DFT results

compound	space group	theory	remark	energy relative to the NiAs type structure [meV/atom]
zinc-blende cadmium selenide	#216	LDA	doubtful: it includes the strain energy of another functional's geometry	-112.1